## h-BN in #194
GW (G0W0 from PBE) results
theoretical band-gap energy: 5.09 eV
measured: band gap = 6.1 eV (h-BN)

## ordered In₁.₅Ga₀.₅S₃ in #146, biaxial ε∥ = +3%, (0001) plane
GW (G0W0 from PBE) results
theoretical band-gap energy: 0.54 eV

## K₂TaNbO₆ in #166
DFT (PBE) results
remark: doubtful: it includes the strain energy of another functional's geometry
ΔEf: -2.60 eV/atom

## AlB₂N₃ in #63
DFT-LDA results
theoretical band-gap energy: 2.63 eV